Relaxed structures from a DFT study of interstitial Fe in InAl3P4 (P-43m)

They can include metastable forms and reference structures, such as a clean host or a free molecule. Learned potentials proposed many of the starting structures, and made any amorphous part.

A periodic cell (Al36FeIn12P48, charge +3, atomic moments summing to 4.1 μB), relaxed in r2SCAN:
97
Lattice="5.5794 11.1589 5.5794 5.5794 5.5794 -11.1589 -5.5794 11.1589 -5.5794" pbc="T T T"
P 1.435 15.25 -12.596
Al 2.79 13.915 -11.159
In -0.012 16.724 -11.158
Al 2.795 19.516 -11.03
P 4.104 9.716 -9.728
P 1.455 12.604 -9.703
P -1.456 15.27 -9.713
P 4.101 15.269 -9.7
P 1.439 18.162 -9.683
P 4.148 20.868 -9.684
Al 5.45 8.36 -8.375
Al 2.766 11.144 -8.369
Al 0 13.941 -8.392
Al 5.586 13.958 -8.361
Al 0.01 19.525 -8.351
Al 5.577 25.073 -8.373
Al 2.796 16.728 -8.348
Al 5.585 19.515 -8.345
Al 2.792 22.302 -8.346
P -1.442 12.59 -7.062
P 4.115 12.61 -7.064
P 4.099 7.01 -7.024
P 1.449 9.69 -7.037
P 7.032 9.695 -7.032
P 1.457 15.246 -7.032
P 7.034 15.283 -7.03
P 4.119 18.186 -7.033
P 1.454 20.852 -7.025
P 7.029 20.858 -7.03
P 4.119 23.766 -7.035
Al -2.794 13.94 -5.71
In 0.084 16.82 -5.657
Al 2.769 8.362 -5.581
In 0.003 11.145 -5.593
Al 2.81 13.946 -5.572
Al 8.364 13.958 -5.579
In 5.581 16.741 -5.576
Al 2.796 19.523 -5.58
Al 8.344 19.518 -5.581
In 5.573 22.311 -5.581
Al 2.787 25.097 -5.586
In 5.505 11.24 -5.499
P 1.459 7.024 -4.126
P -1.435 9.671 -4.146
P 4.13 9.667 -4.126
P -4.125 12.602 -4.127
P 1.478 12.581 -4.143
P 7.065 12.61 -4.113
P -1.449 15.275 -4.131
P 4.136 15.273 -4.129
P 9.703 15.274 -4.101
P 1.469 18.19 -4.096
P 7.034 18.189 -4.12
P 4.126 20.848 -4.129
Al 2.792 5.564 -2.815
Al 0.002 8.336 -2.791
Al -2.791 11.018 -2.792
Al 2.815 11.148 -2.786
Fe -2.785 13.941 -2.79
Al 0.131 13.936 -2.787
Al 5.58 13.944 -2.786
Al 2.815 16.722 -2.79
Al 8.341 16.724 -2.791
Al 0.003 19.538 -2.796
Al 5.575 19.517 -2.795
Al 2.79 22.303 -2.819
P 1.433 4.136 -1.477
P -1.466 7.024 -1.469
P 4.098 7.031 -1.465
P 1.463 9.689 -1.481
P -1.451 12.596 -1.453
P 4.128 12.607 -1.462
P 7.031 15.268 -1.455
P 4.126 18.187 -1.462
P 1.482 20.853 -1.458
P 1.478 15.289 -1.434
P -1.436 18.21 -1.438
In -0.012 5.584 -0.014
Al 2.801 8.378 0.005
In 5.585 11.161 -0.001
Al 2.816 13.935 0.003
In 0.011 16.738 0.008
In 5.58 16.732 -0.008
Al 2.788 19.494 -0.003
In 0.089 11.073 0.085
P 1.439 7.046 1.437
P 4.131 15.279 1.447
P 4.131 9.704 1.452
P 1.47 12.626 1.467
P 7.041 12.61 1.453
P 1.464 18.18 1.462
Al 2.793 5.697 2.79
Al 2.794 11.141 2.792
Al 5.579 13.938 2.763
Al 2.788 16.712 2.786
P 4.112 12.635 4.11
In 5.491 11.075 5.489

A periodic cell (Al18FeIn6P24, charge +2, atomic moments summing to 3.5 μB), relaxed in r2SCAN:
49
Lattice="-5.5794 -5.5794 5.5794 -5.5794 5.5794 5.5794 -5.5794 0 -11.1589" pbc="T T T"
P -7.044 1.446 -7.036
Al -8.393 -2.802 -5.58
In -11.149 -0.012 -5.581
In -5.61 -0.014 -5.588
Al -8.414 2.756 -5.621
P -9.732 -4.135 -4.139
P -7.059 -1.466 -4.136
P -9.707 1.459 -4.12
Al -11.19 -2.815 -2.809
Al -5.596 -2.724 -2.792
Al -8.378 -0.009 -2.81
Al -2.816 -0.01 -2.764
Al -5.594 2.689 -2.784
Al -11.186 2.784 -2.815
P -7.036 -4.164 -1.458
P -9.682 -1.512 -1.495
P -12.645 1.462 -1.474
P -4.136 -1.47 -1.44
P -7.061 1.421 -1.443
P -9.743 4.096 -1.45
In -11.162 -0.029 -0.165
Al -8.399 -2.78 0.043
In -5.579 -0.01 0.01
In -0.036 -0.013 -0.003
Al -8.373 2.794 -0.032
P -9.712 -4.162 1.446
P -7.023 -1.478 1.454
P -1.481 -1.459 1.453
P -12.608 -1.447 1.472
P -9.732 1.415 1.468
P -4.143 1.45 1.46
P -7.091 4.068 1.502
Al -5.587 -2.796 2.818
Al -14.055 -0.013 2.793
Fe -11.185 -0.006 2.791
Al -8.301 -0.015 2.793
Al -2.805 -0.008 2.79
Al -5.582 2.761 2.813
P -7.063 -4.123 4.124
P -9.741 -1.451 4.113
P -4.127 -1.462 4.126
P -7.041 1.443 4.144
P -4.143 4.129 4.126
Al -8.353 -2.818 5.623
Al -8.378 2.778 5.585
In -11.182 -0.037 5.749
P -7.041 -1.445 7.033
P -9.706 1.461 7.058
Al -8.383 -0.019 8.37

A periodic cell (Al18FeIn6P24, atomic moments summing to 2.1 μB), relaxed in r2SCAN:
49
Lattice="-5.5794 -5.5794 5.5794 -5.5794 5.5794 5.5794 -5.5794 0 -11.1589" pbc="T T T"
In -5.58 0.001 -11.155
P -7.034 -1.449 -9.692
Al -8.363 0.012 -8.363
P -9.698 -1.448 -7.026
P -7.029 1.464 -7.023
Al -8.368 -2.787 -5.571
In -11.145 0.013 -5.564
In -5.581 0.003 -5.566
Al -8.362 2.796 -5.563
P -9.699 -4.127 -4.123
P -12.612 -1.487 -4.095
P -7.047 -1.441 -4.108
P -9.701 1.464 -4.109
Al -11.13 -2.79 -2.773
Al -5.592 -2.776 -2.769
Al -13.929 -0.004 -2.771
Al -8.369 0.015 -2.767
Al -2.804 0.001 -2.764
Al -11.163 2.795 -2.777
Al -5.58 2.795 -2.761
P -7.066 -4.105 -1.446
P -4.134 -1.453 -1.432
P -15.266 -1.449 -1.438
P -9.699 -1.441 -1.434
P -12.61 1.46 -1.442
P -7.037 1.466 -1.424
P -9.704 4.125 -1.437
Al -8.383 -2.777 0.032
In -11.167 0.002 0.018
In -5.591 -0.005 0.025
Al -8.388 2.783 0.03
P -9.711 -4.122 1.478
P -12.613 -1.451 1.483
P -7.056 -1.443 1.487
P -9.728 1.457 1.486
P -4.124 1.455 1.46
P -7.057 4.102 1.497
Al -5.607 -2.766 2.825
Al -13.96 0.002 2.801
Al -8.378 0.029 2.824
Al -5.545 2.794 2.807
P -7.044 -4.122 4.138
P -7.024 1.485 4.108
P -9.707 -1.434 4.16
Al -8.363 -2.788 5.606
In -11.269 -0.017 5.588
Al -8.356 2.799 5.582
Fe -8.455 0.193 5.767
P -9.751 1.466 7.071

A periodic cell (Al36FeIn12P48, charge +1, atomic moments summing to 2.8 μB), relaxed in r2SCAN:
97
Lattice="5.5794 11.1589 5.5794 5.5794 5.5794 -11.1589 -5.5794 11.1589 -5.5794" pbc="T T T"
P 1.453 18.195 -15.277
Al 2.78 16.731 -13.953
Al 2.784 11.153 -13.935
Al 0 13.956 -13.938
P 4.112 12.619 -12.619
P 1.457 15.285 -12.609
P 4.097 18.184 -12.602
P 4.101 23.788 -12.627
In 5.575 5.587 -11.157
Al 2.799 8.381 -11.153
In -0.002 11.167 -11.158
Al 2.785 13.945 -11.156
Al -2.781 13.95 -11.158
In 0 16.745 -11.162
Al 2.779 19.529 -11.151
In 5.568 16.741 -11.149
In 5.55 22.391 -11.133
P 4.133 9.712 -9.702
P 1.455 12.615 -9.697
P 7.035 12.614 -9.694
P -1.452 15.288 -9.708
P 4.118 15.28 -9.7
P 1.455 18.194 -9.696
P 7.022 18.181 -9.676
P 4.131 20.873 -9.72
P 7.048 23.785 -9.686
Al 2.796 5.568 -8.366
Al 5.576 8.368 -8.368
Al 2.788 11.155 -8.373
Al 8.355 11.152 -8.363
Al 5.571 13.944 -8.372
Al 0 13.952 -8.376
Al 2.782 16.729 -8.37
Al -0.003 19.516 -8.365
Al 5.575 19.545 -8.37
Al 2.795 22.315 -8.366
P 7.044 15.272 -7.051
P 4.107 18.209 -7.055
P 4.117 7.036 -7.039
P 1.462 9.69 -7.045
P 7.028 9.7 -7.027
P -1.471 12.634 -7.05
P 4.113 12.615 -7.033
P 1.445 15.283 -7.026
P 9.695 18.199 -7.035
P 1.468 20.846 -7.043
P 7.029 20.86 -7.027
P 4.119 23.777 -7.041
In -0.037 11.129 -5.651
In 5.656 16.817 -5.662
In 0.001 5.589 -5.577
Al -2.794 8.377 -5.576
Al 2.786 8.357 -5.579
In 5.579 11.166 -5.582
Al -2.804 13.947 -5.577
Al 2.809 13.974 -5.598
Al 8.365 13.956 -5.57
In -0.004 16.747 -5.579
Al 2.797 19.526 -5.57
P 4.186 15.351 -4.179
P 1.456 7.035 -4.117
P -1.447 9.711 -4.127
P 4.134 9.691 -4.135
P 1.419 12.584 -4.111
P 7.038 12.61 -4.12
P -1.47 15.294 -4.134
P 9.707 15.281 -4.124
P 1.45 18.202 -4.119
P 7.053 18.2 -4.112
P 4.125 20.867 -4.123
Al 0.002 2.788 -2.776
Al 2.788 5.572 -2.789
Al -0.006 8.361 -2.791
Al 2.779 11.073 -2.783
Al -0.08 13.941 -2.787
Fe 2.805 13.95 -2.802
Al 5.614 13.976 -2.812
Al 2.817 16.781 -2.812
Al -0.001 19.535 -2.782
Al 5.577 19.525 -2.799
Al 2.787 22.313 -2.787
P 1.452 4.128 -1.451
P 4.114 7.036 -1.456
P 4.122 18.206 -1.451
P 1.452 20.866 -1.451
P 1.434 9.686 -1.434
P 4.109 12.592 -1.427
P 1.438 15.283 -1.43
P 7.033 15.284 -1.445
In -0.002 5.591 -0.003
Al 2.788 8.36 0.008
In 5.65 11.13 0.029
Al 2.785 13.947 0.088
P 4.134 9.707 1.441
P 7.048 12.629 1.467
P 4.138 15.294 1.472
Al 2.807 11.152 2.788

A periodic cell (Al18FeIn6P24, charge +1, atomic moments summing to 2.8 μB), relaxed in r2SCAN with forces of up to 0.37 eV/Å left:
49
Lattice="-5.5794 -5.5794 5.5794 -5.5794 5.5794 5.5794 -5.5794 0 -11.1589" pbc="T T T"
P -7.044 -1.425 -9.672
Al -8.389 0.012 -8.341
P -9.725 -1.429 -7.009
P -7.064 1.487 -7.022
In -5.602 0.001 -5.657
In -11.158 -5.564 -5.551
Al -8.407 -2.782 -5.57
Al -8.392 2.805 -5.552
P -9.714 -4.104 -4.093
P -12.637 -1.435 -4.096
P -7.046 -1.429 -4.094
P -9.732 1.465 -4.116
Al -11.177 -2.769 -2.776
Al -13.967 0.017 -2.76
Al -8.421 0.026 -2.766
Al -2.733 0.046 -2.791
Al -11.178 2.795 -2.775
Fe -5.429 -0.108 -2.665
P -9.703 4.115 -1.45
P -7.069 -4.138 -1.411
P -4.149 -1.463 -1.428
P -15.292 -1.436 -1.424
P -9.725 -1.44 -1.437
P -12.632 1.479 -1.432
P -7.069 1.469 -1.417
Al -8.384 -2.756 0.005
In -11.185 0.013 0.005
In -5.634 0.042 0.14
Al -8.404 2.816 0.059
P -9.728 -4.117 1.477
P -7.083 -1.459 1.512
P -12.63 -1.439 1.465
P -9.723 1.445 1.473
P -4.134 1.49 1.506
P -7.037 4.127 1.484
Al -5.589 -2.777 2.827
Al -11.197 -2.745 2.826
Al -13.962 0.007 2.803
Al -8.404 0.012 2.838
Al -11.206 2.721 2.798
Al -5.593 2.811 2.843
P -7.041 -4.102 4.168
P -9.726 -1.452 4.158
P -7.068 1.478 4.154
Al -8.387 -2.773 5.613
In -11.167 0.007 5.613
In -5.614 0.012 5.599
Al -8.361 2.791 5.649
P -9.726 1.471 7.067

A periodic cell (Al18FeIn6P24, charge +3, atomic moments summing to 4.1 μB), relaxed in r2SCAN:
49
Lattice="-5.5794 -5.5794 5.5794 -5.5794 5.5794 5.5794 -5.5794 0 -11.1589" pbc="T T T"
P -9.675 -1.443 -6.987
P -7.089 1.383 -6.994
Al -8.387 -2.933 -5.579
Fe -8.375 -0.019 -5.571
In -5.394 -0.039 -5.585
Al -8.385 2.892 -5.577
P -7.09 -1.441 -4.165
P -9.687 1.384 -4.165
P -9.738 -4.182 -4.108
Al -11.13 -2.788 -2.813
Al -2.776 -0.023 -2.786
Al -11.223 2.789 -2.768
Al -5.584 2.769 -2.776
Al -8.384 -0.027 -2.662
P -7.05 -4.123 -1.466
P -4.137 -1.452 -1.467
P -12.616 1.396 -1.47
P -9.672 4.053 -1.502
P -9.732 -1.502 -1.423
P -7.03 1.439 -1.445
Al -8.354 -2.807 0.015
In -11.162 -0.018 0.018
In -5.595 -0.039 -0.001
Al -8.355 2.761 0.015
P -9.719 1.448 1.441
P -4.163 1.438 1.445
P -9.685 -4.126 1.481
P -12.605 -1.471 1.469
P -7.054 -1.45 1.468
P -7.043 4.115 1.45
Al -5.66 -2.846 2.749
Al -2.813 -0.03 2.665
Al -13.932 -0.015 2.788
Al -8.414 -0.021 2.788
Al -11.117 2.739 2.829
Al -5.61 2.768 2.778
P -7.053 -4.13 4.144
P -9.724 -1.467 4.128
P -7.087 1.454 4.103
P -4.166 4.103 4.113
Al -8.415 -2.817 5.569
In -11.174 -0.011 5.576
In -5.792 -0.042 5.578
Al -8.42 2.771 5.565
In -5.609 5.559 5.56
P -9.724 1.455 7.047
P -7.044 4.081 7.001
P -7.098 -1.52 7.083
Al -8.422 -0.017 8.374

A periodic cell (Al18FeIn6P24, charge +1, atomic moments summing to 2.8 μB), relaxed in r2SCAN:
49
Lattice="-5.5794 -5.5794 5.5794 -5.5794 5.5794 5.5794 -5.5794 0 -11.1589" pbc="T T T"
Al -8.35 -0.025 -8.372
P -7.018 1.439 -7.047
Al -8.354 -2.802 -5.602
In -5.58 -0.06 -5.633
In -11.133 -0.02 -5.598
Al -8.356 2.759 -5.594
In -11.042 5.496 -5.541
P -9.679 -4.116 -4.126
P -12.591 -1.459 -4.138
P -7.033 -1.461 -4.136
P -9.695 1.442 -4.139
Al -11.155 -2.804 -2.804
Al -2.768 -0.072 -2.809
Al -13.928 -0.013 -2.806
Al -8.372 -0.014 -2.808
Al -11.154 2.766 -2.807
Al -5.635 2.772 -2.809
P -7.03 -4.149 -1.48
P -9.705 -1.468 -1.48
P -4.106 -1.507 -1.494
P -12.609 1.442 -1.473
P -7.042 1.427 -1.456
P -9.679 4.093 -1.485
Al -8.363 -2.798 -0.065
In -5.475 0.026 -0.08
In -11.16 -0.021 -0.027
Al -8.372 2.765 -0.012
P -12.62 -1.461 1.43
P -7.02 -1.379 1.359
P -9.727 1.449 1.428
P -7.017 4.087 1.427
P -9.723 -4.13 1.451
P -4.112 1.436 1.471
Fe -8.121 -2.835 2.746
Al -5.547 -2.819 2.761
Al -13.945 -0.014 2.769
Al -8.362 0.061 2.756
Al -11.173 2.772 2.763
Al -5.577 2.769 2.785
P -9.68 -1.481 4.098
P -4.122 -1.484 4.099
P -7.016 1.441 4.124
P -4.087 4.083 4.084
P -7.013 -4.228 4.193
Al -8.354 -2.812 5.632
In -11.174 -0.002 5.577
Al -8.348 2.774 5.566
P -9.684 1.429 7.008
P -7.025 4.111 7.02

A periodic cell (Al18FeIn6P24, charge +3, net moment 5 μB), relaxed in HSE06:
49
Lattice="-5.5794 -5.5794 5.5794 -5.5794 5.5794 5.5794 -5.5794 0 -11.1589" pbc="T T T"
P -7.041 -1.451 -9.679
P -7.089 1.431 -7.021
Al -8.372 -2.793 -5.709
In -5.501 0.079 -5.663
Al -8.4 2.79 -5.582
P -9.732 1.454 -4.151
P -9.715 -4.133 -4.13
P -7.024 -1.448 -4.134
Al -11.301 -2.794 -2.793
Fe -8.369 -2.783 -2.791
Al -2.771 -0.001 -2.764
Al -8.372 0.129 -2.789
Al -11.162 2.787 -2.816
Al -5.581 2.788 -2.765
P -15.265 -1.455 -1.47
P -12.605 1.433 -1.501
P -7.029 -4.133 -1.447
P -9.719 -1.451 -1.445
P -4.102 -1.446 -1.434
P -7.011 1.455 -1.428
P -9.717 4.081 -1.443
In -5.557 -0.001 0.013
Al -8.342 2.791 0.004
Al -8.37 -2.793 0.131
In -11.236 0.081 0.078
P -12.601 -1.498 1.44
P -9.652 1.432 1.444
P -9.719 -4.148 1.5
P -7.015 -1.439 1.464
P -4.131 1.47 1.457
P -7.056 4.127 1.467
Al -5.582 -2.789 2.789
Al -13.949 -0.122 2.788
Al -8.338 -0.003 2.813
Al -2.823 -0.001 2.766
Al -11.022 2.786 2.791
Al -5.583 2.787 2.789
P -7.039 -4.092 4.125
P -9.697 -1.455 4.1
P -4.145 -1.441 4.114
P -7.034 1.47 4.122
In -5.675 5.486 5.481
Al -8.391 -2.794 5.58
In -5.603 -0.001 5.561
Al -8.349 2.788 5.582
In -11.063 -0.093 5.673
P -7.059 -1.443 7.011
P -9.704 1.488 7.033
Al -8.392 -0.001 8.341

A periodic cell (Al18FeIn6P24, charge +2, net moment 4 μB), relaxed in HSE06 with forces of up to 0.14 eV/Å left:
49
Lattice="-5.5794 -5.5794 5.5794 -5.5794 5.5794 5.5794 -5.5794 0 -11.1589" pbc="T T T"
Al -8.378 -0.002 -8.35
P -9.704 -1.446 -7.009
P -7.065 1.473 -7.032
Al -8.38 -2.802 -5.572
In -5.684 -0.077 -5.646
In -11.166 -0.004 -5.56
Al -8.398 2.78 -5.565
In -11.097 5.492 -5.491
P -9.721 -4.11 -4.111
P -7.069 -1.467 -4.101
P -12.62 -1.444 -4.103
P -9.73 1.458 -4.114
Al -11.181 -2.795 -2.781
Al -5.61 -2.798 -2.797
Al -2.818 -0.096 -2.786
Al -13.951 -0.001 -2.764
Al -8.407 -0.002 -2.799
Al -11.18 2.777 -2.777
Al -5.686 2.788 -2.792
P -7.063 -4.13 -1.469
P -9.74 -1.444 -1.461
P -9.718 4.117 -1.454
P -4.155 -1.495 -1.44
P -7.091 1.447 -1.445
P -12.631 1.456 -1.444
Al -8.412 -2.795 -0.072
In -5.535 0.069 -0.071
In -11.193 -0.007 -0.001
Al -8.412 2.784 0.007
P -9.772 -4.16 1.434
P -7.016 -1.422 1.438
P -9.745 1.454 1.45
P -1.487 -1.463 1.478
P -12.654 -1.444 1.45
P -4.155 1.442 1.493
P -7.054 4.09 1.456
Fe -8.355 -2.802 2.792
Al -5.49 -2.789 2.798
Al -13.985 -0.006 2.79
Al -8.39 0.096 2.81
Al -5.6 2.788 2.816
P -4.132 4.115 4.118
P -7.024 -4.161 4.162
P -9.755 -1.433 4.165
P -7.036 1.46 4.154
In -11.252 0.054 5.64
Al -8.372 2.788 5.595
Al -8.395 -2.777 5.682
P -9.693 1.432 7.029

A periodic cell (Al18FeIn6P24, charge +1, net moment 3 μB), relaxed in HSE06:
49
Lattice="-5.5794 -5.5794 5.5794 -5.5794 5.5794 5.5794 -5.5794 0 -11.1589" pbc="T T T"
P -7.041 1.429 -7.041
In -5.469 0.037 -5.666
Al -8.368 -2.793 -5.646
Al -8.371 2.765 -5.594
P -7.007 -1.371 -4.228
P -9.726 1.45 -4.152
P -9.73 -4.142 -4.141
Al -11.21 -2.807 -2.811
Fe -8.116 -2.832 -2.833
Al -2.77 -0.025 -2.795
Al -8.365 0.057 -2.824
Al -11.173 2.771 -2.817
Al -5.579 2.77 -2.794
P -9.696 -1.472 -1.473
P -4.12 -1.48 -1.477
P -12.611 1.432 -1.479
P -7.018 1.439 -1.458
P -9.686 4.071 -1.492
Al -8.354 -2.812 0.048
In -11.177 0.003 0.003
In -5.556 -0.019 -0.019
Al -8.347 2.773 -0.013
P -12.599 -1.492 1.428
P -7.013 -1.459 1.44
P -9.683 1.429 1.43
P -4.117 1.442 1.439
P -7.024 4.106 1.444
P -9.689 -4.139 1.473
Al -5.578 -2.804 2.773
Al -13.929 -0.071 2.774
Al -8.349 -0.013 2.775
Al -2.793 -0.012 2.769
Al -11.12 2.76 2.765
Al -5.574 2.764 2.775
P -7.019 -4.141 4.11
P -9.667 -1.497 4.085
P -4.13 -1.465 4.096
P -7.028 1.44 4.107
P -4.101 4.095 4.096
P -12.578 1.343 4.203
In -5.591 5.514 5.524
Al -8.356 -2.821 5.565
In -11.038 -0.091 5.627
In -5.581 -0.022 5.554
Al -8.355 2.775 5.557
P -7.04 -1.463 7.009
P -9.678 1.462 7.034
P -7.036 4.114 7.024
Al -8.364 -0.015 8.35

A periodic cell (Al18FeIn6P24, net moment 2 μB), relaxed in HSE06 with forces of up to 0.11 eV/Å left:
49
Lattice="-5.5794 -5.5794 5.5794 -5.5794 5.5794 5.5794 -5.5794 0 -11.1589" pbc="T T T"
P -9.664 -1.495 -7.015
P -7.051 1.437 -7.033
In -5.498 0.001 -5.67
Al -8.314 -2.847 -5.569
In -11.135 -0.026 -5.598
Al -8.368 2.767 -5.578
P -9.835 -4.15 -4.16
P -7.002 -1.336 -4.153
P -9.724 1.462 -4.134
Fe -8.103 -3.072 -3.075
Al -11.222 -2.802 -2.81
Al -2.797 -0.016 -2.788
Al -8.352 0.061 -2.806
Al -11.154 2.802 -2.803
Al -5.581 2.766 -2.792
P -9.654 -1.506 -1.506
P -4.139 -1.498 -1.492
P -12.586 1.432 -1.486
P -9.635 4.126 -1.524
P -7.024 1.459 -1.433
P -7.006 -4.146 -1.329
In -11.138 -0.015 -0.016
In -5.559 -0.029 -0.024
Al -8.357 2.801 -0.006
Al -8.35 -2.799 0.065
P -12.584 -1.489 1.425
P -9.672 1.435 1.433
P -4.117 1.432 1.441
P -9.712 -4.144 1.462
P -7.01 -1.444 1.47
P -7.03 4.117 1.463
Al -13.878 0.024 2.718
Al -11.174 2.734 2.738
Al -5.565 -2.793 2.8
Al -8.344 0.006 2.79
Al -2.795 -0.02 2.788
Al -5.574 2.761 2.773
P -7.029 -4.14 4.109
P -9.669 -1.49 4.091
P -7.021 1.449 4.133
P -4.09 4.085 4.083
In -5.594 5.493 5.503
Al -8.356 -2.815 5.571
In -11.09 -0.08 5.59
Al -8.378 2.78 5.566
P -7.047 -1.445 7.01
P -9.708 1.454 7.03
P -7.046 4.112 7.023
Al -8.366 0.006 8.347

A periodic cell (Al18FeIn6P24, charge -1, net moment 1 μB), relaxed in HSE06 with forces of up to 0.13 eV/Å left:
49
Lattice="-5.5794 -5.5794 5.5794 -5.5794 5.5794 5.5794 -5.5794 0 -11.1589" pbc="T T T"
Al -8.367 -0.019 -8.361
P -9.668 -1.495 -7.018
P -7.047 1.437 -7.027
In -5.485 -0.016 -5.678
In -11.122 -0.016 -5.593
Al -8.372 2.773 -5.581
Al -8.305 -2.828 -5.547
P -6.993 -1.332 -4.172
P -9.813 -4.154 -4.129
P -9.715 1.465 -4.122
Fe -8.101 -3.037 -3.064
Al -11.217 -2.795 -2.809
Al -8.35 0.017 -2.81
Al -2.804 -0.016 -2.792
Al -11.163 2.804 -2.804
Al -5.582 2.773 -2.79
P -9.66 -1.521 -1.501
P -4.143 -1.497 -1.49
P -12.585 1.433 -1.473
P -9.636 4.104 -1.525
P -7.037 1.46 -1.444
P -7.036 -4.159 -1.339
In -11.138 -0.042 -0.016
In -5.567 -0.018 -0.035
Al -8.357 2.804 -0.001
Al -8.351 -2.793 0.06
P -12.591 -1.494 1.429
P -9.687 1.437 1.427
P -4.116 1.427 1.444
P -9.715 -4.142 1.466
P -7.001 -1.444 1.468
P -7.022 4.124 1.463
Al -13.879 0.013 2.724
Al -11.204 2.746 2.732
Al -5.562 -2.803 2.8
Al -8.352 0.009 2.772
Al -5.574 2.756 2.772
P -7.031 -4.144 4.108
P -9.664 -1.484 4.092
P -7.021 1.44 4.126
In -5.576 5.514 5.519
Al -8.359 -2.823 5.571
In -11.097 -0.065 5.578
Al -8.375 2.775 5.559
P -7.044 -1.444 7.001
P -9.699 1.452 7.028
P -7.047 4.119 7.015
Al -8.352 0.009 8.351
P -9.675 -1.485 9.66

A periodic cell (Al18FeIn6P24, charge +4, net moment 2 μB), relaxed in HSE06 with forces of up to 0.13 eV/Å left:
49
Lattice="-5.5794 -5.5794 5.5794 -5.5794 5.5794 5.5794 -5.5794 0 -11.1589" pbc="T T T"
P -7.098 1.426 -7.042
Al -8.386 -2.806 -5.688
In -5.531 0.054 -5.673
Al -8.402 2.786 -5.603
P -9.747 -4.169 -4.154
P -9.73 1.466 -4.155
P -7.003 -1.481 -4.131
Al -11.306 -2.802 -2.829
Fe -8.45 -2.782 -2.805
Al -2.793 -0.007 -2.78
Al -8.379 0.071 -2.811
Al -11.185 2.773 -2.817
Al -5.6 2.775 -2.795
P -7.06 -4.139 -1.465
P -12.617 1.431 -1.492
P -7.036 1.46 -1.454
P -9.752 -1.455 -1.439
P -4.102 -1.443 -1.431
P -9.741 4.068 -1.445
In -5.598 -0.023 -0.014
Al -8.364 2.774 -0.011
Al -8.375 -2.813 0.118
In -11.24 0.059 0.068
P -12.619 -1.497 1.424
P -9.664 1.425 1.443
P -4.139 1.45 1.434
P -7.074 4.128 1.447
P -9.743 -4.159 1.475
P -7.018 -1.456 1.459
P -1.467 -1.46 1.464
Al -5.591 -2.809 2.784
Al -13.972 -0.146 2.781
Al -8.346 -0.035 2.794
Al -2.827 -0.025 2.754
Al -11.019 2.782 2.793
Al -5.562 2.784 2.769
P -7.054 -4.112 4.104
P -9.712 -1.473 4.078
P -4.147 -1.46 4.098
P -7.054 1.481 4.098
In -5.683 5.486 5.479
Al -8.398 -2.814 5.555
In -5.579 -0.028 5.557
Al -8.363 2.783 5.586
In -11.039 -0.106 5.657
P -7.085 -1.438 6.981
P -9.705 1.475 7.033
Al -8.393 -0.012 8.346
P -9.7 -1.457 9.679

A periodic cell (Al18FeIn6P24, charge -2), relaxed in HSE06:
49
Lattice="-5.5794 -5.5794 5.5794 -5.5794 5.5794 5.5794 -5.5794 0 -11.1589" pbc="T T T"
Al -8.363 0.004 -8.35
P -9.694 -1.461 -7.021
P -7.018 1.469 -7.043
In -11.146 -0.005 -5.568
In -5.565 -0.003 -5.6
Al -8.355 2.783 -5.568
Al -8.369 -2.792 -5.502
P -9.743 -4.146 -4.162
P -12.601 -1.456 -4.113
P -7.022 -1.417 -4.149
P -9.702 1.455 -4.119
Al -11.085 -2.79 -2.793
Fe -8.34 -2.838 -2.791
Al -5.674 -2.795 -2.789
Al -8.368 -0.051 -2.791
Al -13.93 0.01 -2.778
Al -2.814 0.01 -2.802
Al -11.154 2.784 -2.775
Al -5.591 2.782 -2.806
P -4.145 -1.461 -1.476
P -7.041 1.456 -1.457
P -9.687 4.136 -1.478
P -7.002 -4.158 -1.404
P -9.721 -1.427 -1.444
P -12.622 1.468 -1.433
Al -8.366 -2.788 -0.075
In -11.172 -0.003 0.02
In -5.592 -0.007 -0.017
Al -8.39 2.786 -0.01
P -9.699 -4.108 1.432
P -7.047 -1.455 1.441
P -4.125 1.447 1.45
P -12.634 -1.445 1.474
P -9.727 1.472 1.466
P -7.045 4.113 1.464
Al -5.583 -2.775 2.789
Al -8.381 0.007 2.77
Al -13.945 0.08 2.788
Al -5.584 2.777 2.79
P -7.038 -4.128 4.115
P -9.692 -1.472 4.115
P -7.041 1.448 4.132
P -4.117 4.11 4.115
Al -8.353 -2.79 5.585
In -11.151 -0.029 5.584
Al -8.393 2.794 5.572
In -5.585 5.554 5.575
P -9.704 1.453 7.045
P -7.05 4.11 7.04

A periodic cell (Al18FeIn6P24, charge -2), relaxed in HSE06:
49
Lattice="-5.5794 -5.5794 5.5794 -5.5794 5.5794 5.5794 -5.5794 0 -11.1589" pbc="T T T"
Al -8.374 0.005 -8.361
P -9.699 -1.458 -7.032
P -7.036 1.468 -7.048
In -11.142 -0.006 -5.571
In -5.523 0.05 -5.635
Al -8.363 2.78 -5.571
Al -8.375 -2.781 -5.523
P -9.767 -4.167 -4.173
P -6.992 -1.387 -4.18
P -9.703 1.459 -4.118
Fe -8.338 -2.854 -2.794
Al -11.121 -2.785 -2.798
Al -5.652 -2.785 -2.786
Al -13.934 0.009 -2.779
Al -8.37 -0.035 -2.793
Al -2.81 0.005 -2.797
Al -11.154 2.784 -2.779
Al -5.594 2.781 -2.799
P -4.139 -1.456 -1.466
P -7.045 1.459 -1.458
P -9.689 4.121 -1.471
P -6.983 -4.184 -1.383
P -9.747 -1.419 -1.421
P -12.628 1.478 -1.441
Al -8.359 -2.784 -0.045
In -11.196 0.046 0.041
In -5.596 -0.008 -0.016
Al -8.384 2.783 -0.006
P -9.693 -4.101 1.448
P -4.128 1.448 1.442
P -12.623 -1.458 1.459
P -1.477 -1.472 1.463
P -7.042 -1.447 1.456
P -9.716 1.477 1.474
P -7.045 4.112 1.47
Al -5.584 -2.774 2.79
Al -13.943 0.036 2.787
Al -8.374 0.011 2.782
Al -5.584 2.772 2.788
P -7.036 -4.131 4.113
P -9.684 -1.478 4.111
P -7.037 1.451 4.138
P -4.117 4.107 4.107
In -5.612 5.516 5.546
Al -8.352 -2.793 5.584
In -11.113 -0.067 5.613
Al -8.393 2.792 5.573
P -7.035 -1.445 7.035
P -9.703 1.454 7.049
